DFT results

| Compound | System | Theory | Remark | Si-H bond length (charge state 0) [Å] | Harmonic Si-H stretch wavenumber (charge state 0) [cm-1] | Anharmonic Si-H stretch wavenumber (charge state 0) [cm-1] | Harmonic Si-D stretch wavenumber (charge state 0) [cm-1] | Anharmonic Si-D stretch wavenumber (charge state 0) [cm-1] |
|---|---|---|---|---|---|---|---|---|
| 2 added H at a regular Si-Si bond near the Si4O5N2/Si(001) interface | in the amorphous Si4O5N2, 0.1 Å away from interface 2 | DFT-r2SCAN | one site in one model; this method missed its lab check | 1.456 | 2358 | 2292 | 1696 | 1662 |